DFT results

Task: estimate the revPBE result for cubic CsO4Cl (+2.4% biaxial strain in the (111) plane).
Answer: energy relative to the unstrained cell 1.114 meV/atom and mean in-plane stress, positive in tension 0.300 GPa

Task: estimate the DFT-PBE result for Nb3TaAs2P2 (space group Cm, monoclinic) (+1.6% uniaxial strain along [100], other dimensions held).
Answer: energy relative to the unstrained cell 3.185 meV/atom and uniaxial stress, positive in tension 3.980 GPa